{"formula": "monoclinic Li₃Ba₂NbN₄", "sg": "C2/c", "case": "(111̄) surface", "xc": "DFT (r2SCAN)", "remark": "perhaps lowered by a distortion", "surface energy [J/m2]": 0.79}
{"formula": "orthorhombic MnFe₄Si₃", "sg": "Amm2", "case": "(011) surface", "xc": "DFT (r2SCAN)", "surface energy [J/m2]": 2.06}
{"formula": "In2SbP", "sg": "R3m", "xc": "r²SCAN, harmonic", "lowest optical phonon at Γ (negative if imaginary) by r2SCAN [cm⁻¹]": 42, "highest phonon at Γ without the LO shift by r2SCAN [cm⁻¹]": 297, "lowest phonon among the waves that double the cell (negative if imaginary) by r2SCAN [cm⁻¹]": 30, "most imaginary phonon (negative, or 0 if there is none) by r2SCAN [cm⁻¹]": 0, "top of the phonon spectrum by r2SCAN [cm⁻¹]": 312, "mean phonon frequency by r2SCAN [cm⁻¹]": 154}
{"formula": "tetragonal Pm₃Nb₂N₆", "sg": "I4/mmm", "case": "(001) surface", "xc": "DFT (r2SCAN)", "surface energy [J/m2]": 1.35}
{"formula": "Ta3Mn2", "sg": "I4/mmm", "xc": "DFT (r2SCAN)", "formation energy [eV/atom]": -0.10}
{"formula": "cubic Zn₈Te₇Se", "sg": "F4̄3m", "xc": "r²SCAN+rVV10", "formation energy [eV/atom]": -0.56}
{"formula": "tetragonal BaTe₃", "sg": "P4̄2₁m", "xc": "r²SCAN, without spin-orbit coupling, averaged at 300 K, over all directions", "mean hole mass [mₑ]": 1.24}
{"formula": "monoclinic HgTeSe₂", "sg": "C2/m", "xc": "rev-vdW-DF2", "volume [Å³/atom]": 27.6}
{"formula": "Sr2Ge3O8", "sg": "P63mc", "xc": "DFT (r2SCAN)", "calculated band gap [eV]": 2.82}
{"formula": "L10 MnIr", "sg": "P4/mmm", "xc": "DFT (r2SCAN)", "largest atomic moment [μB]": 3.43, "magnetisation [T]": 0.00, "size of the spin polarisation at Fermi level [%]": 0.00, "lead of parallel spins over the best other order [meV per magnetic atom]": -181}
{"formula": "HfH2Te", "sg": "R3m", "xc": "r²SCAN+rVV10", "shear modulus [GPa]": 66, "Young's modulus [GPa]": 162}
{"formula": "orthorhombic LiAlSe₂", "sg": "Pna2₁", "xc": "DFT (r2SCAN)", "lattice thermal conductivity in its best direction at 300 K by the Boltzmann equation in r2SCAN [W/(m K)]": 9.81}
{"formula": "cubic Ti₂TaTl", "sg": "Fm3̄m", "xc": "DFT (r2SCAN)", "shear modulus [GPa]": 54, "Young's modulus [GPa]": 142}
{"formula": "cubic Ca₃In₂Ge₃O₁₂", "sg": "Ia3̄d", "xc": "r²SCANh, of the electrons alone, at long wavelengths", "birefringence": 0.000, "refractive index": 1.833}
{"formula": "tetragonal La₄Bi₂O", "sg": "I4/mmm", "xc": "r²SCAN+rVV10, from the optical spectrum", "plasma energy of the free electrons [eV]": 2.76}
{"formula": "tetragonal Zr₄In₂N", "sg": "I4₁/amd", "xc": "DFT-PBEsol", "resistivity times mean free path [10⁻¹⁶ Ω m²]": 44.2, "resistivity times mean free path, along the best axis [10⁻¹⁶ Ω m²]": 37.6, "resistivity times mean free path, along the worst axis [10⁻¹⁶ Ω m²]": 48.5, "spin polarisation of the current, negative for the minority spin [%]": 0.00}
{"formula": "hexagonal KZnAs", "sg": "P6₃/mmc", "xc": "hybrid DFT (HSE06)", "calculated least direct gap [eV]": 1.16}
{"formula": "monoclinic Sr₂Cu₂ZrS₅", "sg": "C2/m", "case": "temperature: 900, bands: hse06, doping: 19", "xc": "Boltzmann transport at a constant relaxation time (r²SCAN's bands fitted to HSE06's, with spin-orbit coupling)", "Seebeck coefficient with 10¹⁹ holes per cm³ at 900 K from the bands alone [μV/K]": 503, "conductivity mass with 10¹⁹ holes per cm³ at 900 K [mₑ]": 1.11, "complexity factor with 10¹⁹ holes per cm³ at 900 K": 1.9, "peak power factor with holes at 900 K for 10 fs [μW/(cm K²)]": 42.2, "peak power factor with holes at 900 K for 10 fs along the best axis [μW/(cm K²)]": 60.1, "ratio of the best axis's peak power factor with holes at 900 K to the worst axis's at that doping": 6.3}
{"formula": "CuSnIrS4", "sg": "Imma", "xc": "hybrid DFT (HSE06)", "calculated band gap [eV]": 1.54}
{"formula": "tetragonal LaRhGa₆", "sg": "P4/mmm", "xc": "DFT (r2SCAN)", "density [g/cm³]": 7.32, "energy above competing phases [meV/atom]": -1, "cohesive energy [eV/atom]": 3.90, "states at Fermi level [per eV per atom]": 0.31}
{"formula": "orthorhombic K₂SiN₂", "sg": "Ibam", "xc": "DFT (r2SCAN)", "volume [Å³/atom]": 16.5}
{"formula": "cubic Nb₃Al₂C", "sg": "P4₁32", "xc": "DFT (r2SCAN)", "density [g/cm³]": 6.41, "energy above competing phases [meV/atom]": -25, "cohesive energy [eV/atom]": 6.23, "states at Fermi level [per eV per atom]": 0.29}
{"formula": "dmitryivanovite (CaAl₂O₄)", "xc": "HSEsol", "calculated band gap [eV]": 6.25}
{"formula": "Ba2YGaTe5", "sg": "Cmc21", "xc": "Boltzmann equation in r²SCAN+rVV10", "share of the lattice thermal conductivity that is tunnelling between modes at 300 K by the Boltzmann equation in r2SCAN [%]": 7.72, "ratio of the best direction's lattice thermal conductivity to the worst's at 300 K by the Boltzmann equation in r2SCAN": 4.06, "lattice thermal conductivity in its worst direction at 300 K by the Boltzmann equation in r2SCAN [W/(m K)]": 0.64, "mean width of the phonons, as a share of their frequency, at 300 K by the Boltzmann equation in r2SCAN [%]": 1.55, "mean lattice thermal conductivity at 300 K by the Boltzmann equation in r2SCAN [W/(m K)]": 1.39}